{"formula": "Cd4Hg3S6Se", "sg": "No. 160", "xc": "GAM", "enthalpy of formation [eV atom⁻¹]": -0.31}
{"formula": "Pt3Ag2", "sg": "No. 12", "xc": "HSE", "volume per atom [Å^3/atom]": 15.9}